Mn2BiSb [P-6m2], transition: Curie by PBE linear response, mean field => mean-field T_C from linear-response exchange parameters 733 K
Pt2MnGa [I4/mmm], transition: Curie by PBE linear response, mean field => mean-field T_C from linear-response exchange parameters 506 K
Fe4Co3Ni [R-3m], transition: Curie by PBE linear response, mean field => mean-field T_C from linear-response exchange parameters 2201 K
PdCoCs2F6 [I4/mmm], transition: Curie by PBE+U linear response, mean field => mean-field T_C from linear-response exchange parameters 460 K
CrCoRbF6 [F-43m], transition: Curie by r2SCAN linear response => mean-field T_C from linear-response exchange parameters 148 K, θ_CW (linear response) 148 K, spin-wave bandwidth (linear response) 52 meV, spin-wave stiffness D from linear response 62 meV Å²
GaFeMnO4 [Imma], transition: Curie by r2SCAN linear response, mean field => mean-field T_C from linear-response exchange parameters 675 K
Ru2LaKO6 [Imm2], transition: Curie by r2SCAN linear response, mean field => mean-field T_C from linear-response exchange parameters 728 K
MnCoSb2 [P-3m1], transition: Curie by r2SCAN linear response, mean field => mean-field T_C from linear-response exchange parameters 818 K